r2SCAN+rVV10 with HSE06 band edges run on WS2/Mo0.5W0.5Se2 van der Waals heterostructure (remark: this method failed a lab check: barrier for holes) finished: VBO (Mo0.5W0.5Se2 − WS2) = 0.400 eV
r2SCAN+rVV10 run on Mo(110) on Ni2Si(100) (Co2Si structure) finished: work of interfacial separation per unit area = 4.32 J/m^2, effective work of adhesion min(W_sep, 2γ_metal) = 4.32 J/m^2, wetting angle = 74 deg, equilibrium interfacial distance d0 = 1.79 Å
r2SCAN+rVV10 run on WS2(0001) with a GaSb(111)A overlayer finished: interface separation energy = 0.34 J/m^2, d_min (film–substrate) = 3.33 Å, potential step due to the interface dipole = -0.29 eV
r2SCAN+rVV10 with HSE06 band edges run on NiSi2(110) contact on MgF2(110) (remark: this method failed a lab check: a barrier's change between two metals on one substrate) finished: barrier height ΦBn = 2.70 eV, barrier height ΦBp = 6.93 eV
r2SCAN with hybrid band edges run on AlGaAs2 covered by a-SrTiO3 (remark: a learned potential made the glass; this method failed its lab check) finished: CBO (SrTiO3 − AlGaAs2) = 1.017 eV, VBO (AlGaAs2 − SrTiO3) = 2.995 eV
r2SCAN+rVV10 with HSE06 band edges run on GdScO3(001)/Ba2MgWO6(110) heterojunction (remark: 4f levels left out) finished: VBO (GdScO3 − Ba2MgWO6) = 0.22 eV, CBO (GdScO3 − Ba2MgWO6) = 2.21 eV
r2SCAN+rVV10 run on Pm-3m ZrIr3(110) on Pna21 CdP2(100) (remark: this method failed a lab check: work of separation) finished: interface separation energy = 2.87 J/m^2
r2SCAN+rVV10 run on P63/mmc PtSb(10-10) on Cmce Bi2TeO6(110) (remark: this method failed a lab check: work of separation) finished: interface separation energy = 1.07 J/m^2
r2SCAN with HSE06 band edges run on ZrRu2 on In2AsP(110) (remark: this method failed its lab check) finished: barrier height ΦBn = -0.04 eV, barrier height ΦBp = 0.79 eV
r2SCAN+rVV10 run on film of Ag(111) on trigonal boria-structured B2O3(01−11) finished: equilibrium interfacial distance d0 = 2.66 Å
r2SCAN with hybrid band edges run on GaN covered by a-Nb0.7Si0.3O2.35 (remark: a learned potential made the glass; this method failed a lab check: barrier for electrons) finished: CBO (Nb0.7Si0.3O2.35 − GaN) = 1.079 eV
r2SCAN+rVV10 run on WO3(001) with a NdZn(100) overlayer finished: d_min (film–substrate) = 2.14 Å, potential step due to the interface dipole = -2.98 eV